Calculated properties

Crystal & Case & Functional & Remark & Result \\
\hline
non-crystalline Ga-Zn oxide of metal composition Ga:Zn = 1:2 & O atom (bonded to 1 Ga and 3 Zn; to 1 Ga and 2 Zn without the defect; 3.58 Å from the defect) at an O vacancy holding one H (charge -1; as H on metal; the missing O was bonded to 2 Ga and 1 Zn; nearest metals Zn at 1.8 Å, Ga at 1.9 Å, Ga at 2.1 Å, Zn at 2.7 Å and Ga at 3.4 Å) & LAK on r2SCAN geometries & such values missed their lab check; a learned potential made the glass; metals trap two of the electrons, and in HSE06 such forms are almost never as stable as charge +1 & ¹⁷O quadrupolar coupling constant C_Q 3.34 MHz \\
lone W atom adsorbed on H-covered Si(100)-2×1 (two H per dimer, one on each Si atom) & - & HSE06+D3(BJ)//r2SCAN+rVV10 & the same calculation in r2SCAN+rVV10 missed its lab check on metal adatoms; the adatom is metastable, as it's lower once it enters or rearranges the surface; it lies within the top layers, so is no ordinary adatom; it has partly or wholly broken a bond of the surface & ΔE_ads from the free atom (negative = exothermic) -3.635 eV \\